crystal, symmetry, measured, method, ΔEf [eV atom⁻¹]
IrMgO6Sr2, I4/m, -, r²SCAN, -2.3
I4La4O4Te3, P2, -, r2SCAN+rVV10, -2.4
C3Cr2Ho2, C2/m, -, GGA-PBE, -0.3
Ag3Al2Te4I, I-4m2, -, r2SCANh, -0.4
La8Mn3Fe4O24, R-3, -, r2SCAN+U, -2.9
Be4MgRh2, I4/mmm, -, GGA-PBE, -0.4
Al4Ga2Mn6Y, Amm2, -, r²SCAN, -0.3
Mg5Pt5Sn3Y2, P3m1, -, GGA-PBE, -0.8
VMnNi6, P4/mmm, -, r2SCAN+rVV10, -0.2
ZrSi2 (zirconium disilicide), Pnma, "ZrSi2 (Cmcm): formation enthalpy = -162 kJ/mol, or -0.559 eV/atom", GGA-PBE, -0.6
Bi5Br9F6, P3, -, GGA-PBE, -1.4
FeHfO3, Cmcm, -, r²SCAN, -2.7